Computed values

Ni/Si-terminated NiSi(111) with one Ni atom 1.7 Å below the surface replaced by Mo (axes b < a < c) was studied in BEEF-vdW on rescaled rev-vdW-DF2 geometries (remark: the same calculation in rev-vdW-DF2 missed its lab check on pure metals), where its formation energy of substitutional Mo on the Ni site, referenced to solid Mo and ferromagnetic solid Ni equals 1.28 eV and its E_segr from a like site at 4.0 Å depth to this site (negative if exothermic) equals -0.03 eV.
Within r2SCAN+rVV10 on rescaled rev-vdW-DF2 geometries, B in place of one Ti atom 0.2 Å below the TiN(100) surface (B relaxes off the site) (remark: the same calculation in rev-vdW-DF2 missed its lab check on pure metals; run without spin, though it may be magnetic) is found to have a substitution energy E_sub with BH3 gas minus 3/2 H2 as the B reservoir and solid Ti as the Ti reservoir of 3.02 eV.
the Si-terminated CoSi2(111) slab with one I atom substituted for Si in its uppermost atomic plane (I relaxes off the site) was studied in rev-vdW-DF2 (remark: this method missed its lab check on pure metals; the thin clean slab is slightly more stable with its upper planes slid), where its formation energy of substitutional I on the Si site relative to HI(g) − 1/2 H2(g) and Si(s) equals -0.81 eV and its E_segr from a like site at 6.1 Å depth to this site (negative if exothermic) equals -4.10 eV.
Al in place of one Si atom 4.4 Å below the Si-terminated tetragonal MoSi2(112) surface was studied in rev-vdW-DF2 (remark: this method missed its lab check on pure metals), where its E_sub (Al replacing Si, solid Al and Si as references) equals 0.17 eV.
Within BEEF-vdW on rescaled rev-vdW-DF2 geometries, titanium substituted for one silicon atom 1.4 Å beneath the silicon-terminated (011) surface of RhSi with the MnP-type structure (axes b < a < c) (remark: the same calculation in rev-vdW-DF2 missed its lab check on pure metals) is found to have an E_sub (Ti replacing Si, solid Ti and Si as references) of 1.04 eV and an E_segr from a like site at 4.2 Å depth to this site (negative if exothermic) of -0.04 eV.
Ag in place of one Ir atom 0.3 Å below the Al/Ir-terminated IrAl(110) surface was studied in rev-vdW-DF2 (remark: this method missed its lab check on pure metals), where its E_sub (Ag replacing Ir, solid Ag and Ir as references) equals 0.66 eV and its E_segr from a like site at 4.4 Å depth to this site (negative if exothermic) equals -1.50 eV.
one B dopant at a first-layer Ru lattice site of the Ru(10-10) slab was studied in rev-vdW-DF2 (remark: this method missed its lab check on pure metals), where its substitution energy E_sub with BH3 gas minus 3/2 H2 as the B reservoir and solid Ru as the Ru reservoir equals -1.29 eV and its E_segr from a like site at 4.6 Å depth to this site (negative if exothermic) equals -2.22 eV.
Within RPBE on r2SCAN geometries, Cu on W's site in amorphous WN (mean over sites) (remark: not checked against measurements; a learned potential made the glass) is found to have a substitution energy relative to bulk Cu and bulk W of 0.96 eV.
Within RPBE on rescaled rev-vdW-DF2 geometries, a single Hf_Ir defect on a site 4.6 Å under the stepped (211) surface of Ir (remark: the same calculation in rev-vdW-DF2 missed its lab check on pure metals) is found to have an E_sub (Hf replacing Ir, solid Hf and Ir as references) of -2.14 eV.
substitutional Hf on the W site in amorphous WN (mean over sites) was studied in r2SCAN (remark: not checked against measurements; a learned potential made the glass), where its substitution energy relative to bulk Hf and bulk W equals -2.60 eV.
Within RPBE on rescaled rev-vdW-DF2 geometries, a single As-for-Nb substitution 1.2 Å under the terminating Si plane of NbSi2(10-12) (As relaxes off the site) (remark: the same calculation in rev-vdW-DF2 missed its lab check on pure metals; metastable, as a structure with a displaced host atom lies lower) is found to have a substitution energy E_sub with AsH3 gas minus 3/2 H2 as the As reservoir and solid Nb as the Nb reservoir of 2.00 eV.
Within r2SCAN+rVV10 on rescaled rev-vdW-DF2 geometries, Sn in place of one Si atom 1.9 Å below the Si-terminated PtSi(011) surface (axes b < a < c) (remark: the same calculation in rev-vdW-DF2 missed its lab check on pure metals; metastable, as the impurity lies lower away from the site) is found to have a ΔE_sub for host + α-Sn(s) → Sn-substituted host + Si(s) of 0.94 eV and an E_segr from a like site at 5.1 Å depth to this site (negative if exothermic) of 0.00 eV.
Within r2SCAN+rVV10 on rescaled rev-vdW-DF2 geometries, Ta substituting for one Si atom in the top layer of the Co/Si-terminated CoSi(100) surface (remark: the same calculation in rev-vdW-DF2 missed its lab check on pure metals; the slab may have a lower magnetic state; the clean slab may be magnetic) is found to have an E_sub (Ta replacing Si, solid Ta and Si as references) of 1.20 eV.
a single O_Rh defect on a site 4.5 Å under the stepped (211) surface of Rh (O relaxes off the site) was studied in RPBE on rescaled rev-vdW-DF2 geometries (remark: the same calculation in rev-vdW-DF2 missed its lab check on pure metals), where its substitution energy of O for Rh (O referenced to gas-phase H2O minus H2, Rh to solid Rh) equals 3.87 eV.
germanium incorporated at one Sc lattice site 4.8 Å beneath the ScSi(010) surface (Sc-terminated) (axes c < a < b) was studied in rev-vdW-DF2 (remark: this method missed its lab check on pure metals; run without spin, though it may be magnetic), where its E_sub (Ge replacing Sc, solid Ge and Sc as references) equals 3.13 eV.
Within rev-vdW-DF2, the Mo_W defect 4.4 Å below the W(110) surface (remark: this method missed its lab check on pure metals) is found to have an E_sub (Mo replacing W, solid Mo and W as references) of -0.03 eV.